Computed values

Task: estimate the PBEsol on r²SCAN geometries result for Ru solute in tetragonal tungsten disilicide (WSi₂) (space group No. 139) (element-rich limits at μ_i = μ_i(pure element) or where a vacancy formation energy reaches zero, other compounds neglected) (remark: not checked against measurements; may not be converged with the cell's size; this route is in doubt).
Answer: activation energy for interstitial diffusion at equilibrium under W-rich conditions, referenced to the most stable site 7.74 eV and activation energy for interstitial diffusion at equilibrium under Si-rich conditions, referenced to the most stable site 9.08 eV

Q: What does harmonic transition-state theory on r²SCAN+rVV10//rev-vdW-DF2 give for the reaction Ru(C2H5)Cp(CO)2* → Ru(C2H5)Cp(CO)* + CO* on Ru(0001) precovered with 3.1 C2H5 per nm² (1.59 nm² of surface per periodic cell) (remark: the same calculation in rev-vdW-DF2 missed its lab check on clean surfaces' barriers; the barrier may be too high, as the path starts above the reactants' lowest state; may be too fast, as any rise to the separated fragments isn't counted)?
A: The log10 k_fwd (s⁻¹) at 200 °C is 7.1, the log10 k_fwd (s⁻¹) at 300 °C is 8.3, the log10 k_fwd (s⁻¹) at 400 °C is 9.0 and the log10 γ (reaction probability per gas-phase collision with the surface, no blocking by the layer, 300 °C) is 0.0.

Q: What does ωB97M-V//ωB97X-D3(BJ) give for gaseous TeI3 (name: tellurium triiodide) (remark: not checked against measurements)?
A: The IE_v is 8.02 eV, the adiabatic ionization potential is 7.27 eV and the adiabatic electron affinity is 3.82 eV.

Q: What does HISS + one-dimensional multiphonon theory with HSE06 coupling give for interstitial Mn in diamond-cubic Ge (space group Fd-3m) (net spin 5 μB at charge +2 and 4 μB at charge +1) (remark: from an extrapolated curve; other routes probably dominate; such values missed their lab check badly, and real capture can be far faster)?
A: The electron capture cross-section σ_n at 300 K via direct multiphonon emission, defect charge q = +2 before capture is 6.3e-19 cm².

Q: What does ωB97X-D3(BJ) give for gaseous AlCl3 (name: aluminium trichloride)?
A: The ω_harm (mode 1 of 6, numbered by increasing wavenumber) is 145 cm^-1, the ω_harm (mode 2 of 6, numbered by increasing wavenumber) is 145 cm^-1, the ω_harm (mode 3 of 6, numbered by increasing wavenumber) is 206 cm^-1, the ω_harm (mode 4 of 6, numbered by increasing wavenumber) is 393 cm^-1, the ω_harm (mode 5 of 6, numbered by increasing wavenumber) is 636 cm^-1 and the ω_harm (mode 6 of 6, numbered by increasing wavenumber) is 637 cm^-1.

Q: What does B3LYP-D4/C-PCM give for the third transition state in the aqueous cleavage of the B-O bond of B(OH)2-OB(OH)2 (a cluster model of B2O3) by water (3 further explicit waters, in pure water, associative path; at this point: H transfer)?
A: The B–O distance to the leaving group is 1.588 angstrom and the abs(ν_imag) is 504 cm^-1.

Q: What does rev-vdW-DF2 give for SiBr₃N(CH₃)₂(a) → SiBr₂N(CH₃)₂(a) + Br(a) on the Si-terminated (101̄2) face of NbSi₂?
A: The d(Si–Br) at the transition state for the bond being cleaved is 2.33 angstrom, the rigid-slab imaginary frequency at the first-order saddle point, given as a positive number is 57 cm^-1, the q_Bader(ads) at the TS is -0.14 e and the zero-point vibrational energy correction to the forward reaction barrier is -0.04 eV.

Task: estimate the detailed balance with unit sticking on RPBE//rev-vdW-DF2 result for PH₃(ads) on Mo₃Si(110) with Si termination (remark: the same calculation in rev-vdW-DF2 missed its lab check on binding energies).
Answer: log10 of the desorption rate constant in s⁻¹ at 200 °C 8.5, log10 of the desorption rate constant in s⁻¹ at 300 °C 9.8 and log10 of the desorption rate constant in s⁻¹ at 400 °C 10.6

Q: What does r2SCAN meta-GGA give for an O vacancy in amorphous In-Ga-Zn oxide (In:Ga:Zn = 2:1:3) (mean over samples) (remark: a learned potential made the glass; not checked against measurements; the RPA puts such levels lower in energy; some of its traps are shallow in r2SCAN, and may ionise in a larger cell)?
A: The (+2/0) charge transition level below the conduction band minimum, between the most stable site of each charge state is -0.61 eV.

Task: estimate the ωB97M-V/C-PCM//B3LYP-D4 result for the aqueous cleavage of the Si-Ge bond of SiH(GeH3)F-GeH3 (a cluster model of SiGe) by F⁻ (3 further explicit waters, etchant at 1 mol/L, associative path) (remark: this method missed its lab check; no saddle was found, so a constrained structure stands in for it; in ωB97M-V/SMD it lies below a neighboring minimum, so is no barrier from that side).
Answer: free energy of the Si–F bond-forming transition state TS1 relative to the isolated reactants at 25 °C 40.5 kJ/mol

Task: estimate the PBE0-D3(BJ)//ωB97X-D3(BJ) result for the gas-phase dissociative electron attachment e⁻ + InMe3 → InMe2 + CH3⁻ (remark: not checked against measurements).
Answer: 0 K thermochemical threshold energy 2.67 eV

Q: What does r²SCAN on r²SCAN+rVV10 geometries give for the reaction Si-O + NH3 → Si-NH2 + H-O of one molecule with one Si-O bond in glassy Si₂N₂O (attack on Si bonded to 3 O and 1 N, cleaving one 1.63 Å bond to O that bridges 2 Si at 120°, site chosen for low TS energy) (remark: the same calculation in r2SCAN+rVV10 missed its lab check on reaction energies; a learned potential made the glass; the attacked bond doesn't fully break)?
A: The ΔE_rxn (vs. free molecule + empty glass, negative = favourable) is -0.03 eV.

Q: What does harmonic transition-state theory on r²SCAN+rVV10//rev-vdW-DF2 give for dissociation of adsorbed C₂H₅ into adsorbed CH₃CH and an adsorbed H atom on Si-terminated IrSi(011) (axes b < a < c) (remark: the same calculation in rev-vdW-DF2 missed its lab check on barriers)?
A: The log10 k_fwd (s⁻¹) at 200 °C is 2.7, the log10 k_fwd (s⁻¹) at 300 °C is 4.4, the log10 k_fwd (s⁻¹) at 400 °C is 5.6 and the log10 of the backward rate constant in site⁻¹ s⁻¹ at 300 °C and unit coverages is 7.3.

Q: What does r2SCAN meta-GGA give for a Zn atom (bonded to 4 O; 2.43 Å from the defect) at interstitial H (charge -1; as a hydroxyl; nearest metals Zn at 2.4 Å, Zn at 2.4 Å, In at 2.6 Å, In at 2.7 Å and In at 2.9 Å) in non-crystalline In–Ga–Zn oxide with [In]:[Ga]:[Zn] = 3:1:2 (remark: such values missed their lab check; a learned potential made the glass; the structure isn't a minimum in HSE06; it may ionize in a larger cell; metals trap two of the electrons, and in HSE06 such forms are almost never as stable as charge +1; includes a lasting rearrangement of the glass)?
A: The ⁶⁷Zn quadrupolar coupling constant C_Q is 27.1 MHz and the quadrupolar asymmetry parameter η_Q is 0.43.

Q: What does r2SCAN meta-GGA give for In-site Sn near the a-Al₂O₃/a-In₃GaZn₂O₈ interface (in the amorphous Al₂O₃, 0.0 Å away from interface 1) (remark: one site in one model; shallow levels aren't counted)?
A: The thermodynamically stable charge state for all Fermi levels in the gap of amorphous In₃GaZn₂O₈ is 1 e.

Task: estimate the r²SCAN ΔSCF on r²SCAN+rVV10 geometries result for a Cl atom (in Cl3Ti; bonded to Ti, and to Ti of the surface; one of 3 alike) of reacted TiCl4 (split into Cl3Ti (on Si and Ti) and Cl (on Ti)) on bare C54-TiSi2(001) (coverage 0.64 per nm²) (remark: its lab check passed, but had no case like this; the thin slab distorts; the surface is metastable, as it has a lower form; other products may be lower).
Answer: Cl 2p3/2 core-level binding energy (CLBE, Fermi-level reference, aligned to one measured peak) 199.29 eV

Task: estimate the r²SCAN+rVV10 result for the band of the skeletal bend at C bonded to Mo and O (mixed with the skeletal bend at Mo bonded to five C and O; skeletal bend at O bonded to C and Hf; the 3rd highest in wavenumber of 3 such; 4 modes per cell) at the reacting site after the step Mo(CO)6 → Mo(CO)5* + CO on hydroxylated m-HfO₂(1̄11) with 2.3 terminal and 2.3 bridging OH groups per nm² (cell covering 1.3 square nanometres) (remark: the product may have lower forms).
Answer: weight of the assigned motion in the band 34 %

Task: estimate the DFT (PBEsol) result for the Hf vacancy on Al-terminated D022 Al3Hf(112) (surface atoms repositioned to the most stable arrangement identified in the cell of the ideal termination) (remark: not checked against measurements).
Answer: E_f^eff at 300 °C (relative to stoichiometric bulk) 0.05 eV

Q: What does r²SCAN-D4//ωB97X-D3(BJ) give for the precursor complex in the gas-phase ligand metathesis of SiCl(CH₃)₃ with Al(CH₃)₃ giving Si(CH₃)₄ and Al(CH₃)₂Cl (total electron spin 0) (remark: not checked against measurements)?
A: The enthalpy change from the free reactants at 298 K is -35.6 kJ/mol.

Q: What does scalar-relativistic ωB97M-V give for a neutral Ag atom interacting with a neutral W atom in vacuum (for the lowest-energy unrestricted determinant found) (remark: unlike r2SCAN's)?
A: The net number of unpaired electrons at 0.4 Å is 3.

Q: What does HSE06 hybrid DFT give for an As substitutional on N in beta-silicon nitride (charge -1, spin 1/2, on the N site with 3 Si at a mean 1.74 Å, about C1 symmetry, nucleus: Si with 4 N at 1.71 to 1.74 Å, 3.2 Å from the atom with the most spin) (remark: this charge is never the stable one)?
A: The atomic spin population (Voronoi partitioning) is 0.034 electrons, the s-orbital spin population in the atom's PAW sphere is 0.012 electrons, the net p-electron spin within the atom's projector augmented-wave sphere is 0.019 electrons and the d-orbital spin population in the atom's PAW sphere is 0.002 electrons.

Q: What does ωB97M-V/SMD//B3LYP-D4 with no outer waters give for [Ir(NH₃)(H₂O)₅]⁴⁺ in aqueous solution (geometry: octahedral, multiplicity: 2)?
A: The highest occupied MO energy is -12.695 eV, the E(LUMO) (may correspond to a diffuse state) is -4.179 eV, the continuum-model energy of solvation is -3480.5 kJ/mol and the dipole moment about the center of mass is 2.03 D.

Task: estimate the ωB97M-V//ωB97X-D3(BJ) result for gaseous SiCpCl (name: chloro(cyclopentadienyl)silicon).
Answer: multiplicity of the electronic ground state 1

Task: estimate the LAK on r²SCAN geometries result for a Ga atom (with a share of the trapped electrons; neighbours O at 1.92, 1.97, 2.00 and 2.10 Å; nearest metal Ga at 2.43 Å; 5.37 Å from the defect) at interstitial H (charge -1; as a hydroxyl; nearest metals Ga at 2.4 Å, Ga at 2.4 Å, Ga at 2.5 Å, Ga at 2.8 Å and Ga at 3.2 Å) in non-crystalline Ga₂O₃ (remark: such values missed their lab check; a learned potential made the glass; metals trap two of the electrons, and in HSE06 such forms are almost never as stable as charge +1; includes a lasting rearrangement of the glass; the sign means little, as η is near 1).
Answer: quadrupole interaction constant C_Q of the ⁷¹Ga nucleus -22.7 MHz and quadrupolar asymmetry parameter η_Q 0.93

Q: What does r²SCAN+rVV10 give for polar orthorhombic (Pca21) ZrO₂ with Sr on 3.12% of the cation sites and compensating vacancies on 1.56% of the O sites ((111) film, equibiaxial strain -3%, one SQS realization, cell contents Zr₃₁SrO₆₃)?
A: The mean Born effective charge on Sr atoms is 2.68 e, the mean Born effective charge on Zr atoms is 5.35 e and the mean Born effective charge on O atoms is -2.67 e.

Task: estimate the HSE06+rVV10 on r²SCAN+rVV10 geometries result for one Ir atom on free-standing single-layer 1H-MoS₂ with 3 vacant S columns around one ring (remark: not checked against measurements; may not be converged; leaving the opening costs more).
Answer: permeation barrier across the sheet, referenced to the landing site 0.54 eV and through-plane migration barrier across the sheet from the deepest site 0.62 eV

Q: What does HSE06 (partly with r²SCAN force constants) + T-matrix and Boltzmann transport give for a C substitutional on Al in α-alumina (+1 charge state, C relaxed off-center, excluding scattering by free carriers, orientationally averaged) (remark: the same calculation in r2SCAN missed its lab check on dopants that give free carriers; the defect's scattering is probably a little low)?
A: The defect concentration n_d that lowers κ_L by 10% at 300 K is 3.3e+19 cm⁻³ and the defect concentration n_d that lowers κ_L by 50% at 300 K is 5.5e+20 cm⁻³.

Q: What does DFT (PBEsol) give for antifluorite dirhodium phosphide (remark: not checked against measurements)?
A: The areal ballistic conductance for transport normal to the (001) plane is 0.804 ×10¹⁵ S/m², the areal ballistic conductance for transport normal to the (110) plane is 0.778 ×10¹⁵ S/m², the areal ballistic conductance for transport normal to the (111) plane is 0.789 ×10¹⁵ S/m² and the ballistic conductance per area, mean over all planes is 0.787 ×10¹⁵ S/m².

Task: estimate the transition-state theory on rev-vdW-DF2//r²SCAN+rVV10 (no better than guessing on published processes) result for the initial uptake of SiH2I2 after the inhibitor aniline (100 Pa; a full layer wherever it stays) on bare W(110) versus amorphous Si₃N₄ with 4.3 NH₂ and 4.3 NH per nm² (p_precursor = 10 Pa) (remark: this method missed its lab check on sticking probabilities; first steps on ideal surfaces, not a film's selectivity; one patch of a glass that a learned potential made; the slab has a lower form; this approach missed its lab check on selectivity; uptake on W(110) may be too high).
Answer: log10 of the W(110)/Si₃N₄ uptake rate ratio at 250 °C 2.2, log10 of the W(110)/Si₃N₄ uptake rate ratio at 400 °C 3.1 and log10 of the W(110)/Si₃N₄ uptake rate ratio at 550 °C 3.5

Q: What does r²SCAN+rVV10 with PBEsol's Born charges and ε∞ give for Al/F co-substituted rutile TiO₂ (1 Ti-site Al and 1 O-site F per 8 f.u.) (most stable configuration found, (110)-oriented film, -2% in-plane biaxial strain, Cm symmetry, axes of the ideal rutile cell, a ≤ b, monodomain, fixed strain, 0 K) (remark: this method missed its lab check; the cell is polar, so this may be a frozen ferroelectric's response; r2SCAN+rVV10 missed a lab check of how strain shifts anatase's soft mode; undoped rutile TiO2 comes out much too soft)?
A: The out-of-plane induced polarization at 1 MV/cm (softer sense) is 9.10 μC/cm2 and the energy-storage density W at 1 MV/cm normal to the film in the softer sense is 4.71 J/cm³.

Q: What does LAK on r²SCAN geometries give for a Ga atom (bonded to 4 O; 2.62 Å from the defect) at interstitial H (charge -1; as H on metal; nearest metals Ga at 1.6 Å, Zn at 2.0 Å, Ga at 2.6 Å, Ga at 2.9 Å and Ga at 3.0 Å) in non-crystalline In–Ga–Zn oxide with [In]:[Ga]:[Zn] = 1:3:2 (remark: such values missed their lab check; a learned potential made the glass; usually not the lowest form at this charge)?
A: The quadrupole interaction constant C_Q of the ⁷¹Ga nucleus is 11.2 MHz.

Task: estimate the HSE06 hybrid DFT result for F on O's site in a stack of amorphous Al2O3 between W(110) electrodes (1.9 Å from the electrode's outer plane at interface 1, at a site bonded to 1 Al + 3 W, 8.8×10¹³ per cm²) (remark: one site in one model; unstable Bader basins).
Answer: Bader electrons gained by the electrode from the defect 0.38 and Bader effective charge of the F atom (negative = electrons gained) -0.88 e